According to r2SCAN meta-GGA, InBiLi2S4 [C2/c] (remark: without LO-TO splitting) has a highest zone-center phonon of 327 cm⁻¹.
At the r2SCAN+rVV10 level, AlLi2Cl5 [P21] (remark: without LO-TO splitting) shows a highest zone-center phonon of 527 cm⁻¹.
According to r2SCAN meta-GGA, GeIBr [Pnma] (remark: without LO-TO splitting) has a highest zone-center phonon of 182 cm⁻¹.
According to r2SCAN meta-GGA, Ho2MgTiO6 [P21/m] (remark: without LO-TO splitting) has a highest zone-center phonon of 722 cm⁻¹.
At the r2SCAN meta-GGA level, WV4O13 [Pm] (remark: without LO-TO splitting) shows a highest zone-center phonon of 1027 cm⁻¹.
According to r2SCAN+rVV10, HgYKTe3 [Cmcm] (remark: without LO-TO splitting) has a highest zone-center phonon of 176 cm⁻¹.
At the r2SCAN+rVV10 level, TaRb3O4 [P-1] (remark: without LO-TO splitting) shows a highest zone-center phonon of 851 cm⁻¹.
At the r2SCAN meta-GGA level, ScLiS2 [R-3m] (remark: without LO-TO splitting) shows a highest zone-center phonon of 372 cm⁻¹.